When CdNbIr2 in P4/mmm is calculated with BEEF-vdW, the E<sub>f</sub> is -0.27 eV per atom. We ran r2SCAN+D3(BJ) on Tl3InH4S4 in P1 and found that its E<sub>f</sub> is -0.25 eV per atom. When K3RbBr4 in Cmmm is calculated with DFT-LDA (remark: doubtful: it includes the strain energy of another functional's geometry), the E<sub>f</sub> is -1.98 eV per atom. We ran MACE-MPA-0 (machine-learned potential) on tetragonal HInO<sub>3</sub>Sr<sub>2</sub> in I4mm and found that its E<sub>f</sub> is -1.94 eV per atom. We ran GGA-PBEsol on cubic ordered BaZr<sub>0.5</sub>Ti<sub>0.5</sub>Se<sub>3</sub> in Fm-3m and found that its E<sub>f</sub> is -1.53 eV per atom. We ran BEEF-vdW on tetragonal Cu<sub>3</sub>HgPd<sub>2</sub> in P4/mmm and found that its E<sub>f</sub> is -0.01 eV per atom. When ScSi in Pnma is calculated with HSE (remark: doubtful: it includes the strain energy of another functional's geometry), the E<sub>f</sub> is -0.89 eV per atom. We ran r²SCAN on triclinic CsF<sub>6</sub>GaSn in P1 and found that its E<sub>f</sub> is -2.80 eV per atom. When orthorhombic Cd<sub>6</sub>Co<sub>2</sub>Ni<sub>3</sub>Rh in Immm is calculated with SevenNet-l3i5 (machine-learned potential), the E<sub>f</sub> is 0.12 eV per atom. We ran HSE on Sr2IrCoSi2 in P-4m2 (remark: doubtful: it includes the strain energy of another functional's geometry) and found that its E<sub>f</sub> is -0.57 eV per atom. When orthorhombic Mg<sub>2</sub>O<sub>4</sub>Pt in Imma is calculated with GGA-PBEsol, the E<sub>f</sub> is -1.85 eV per atom. We ran TM on MgLaCu2Ge2 in P-3m1 (remark: doubtful: it includes the strain energy of another functional's geometry) and found that its E<sub>f</sub> is -0.52 eV per atom.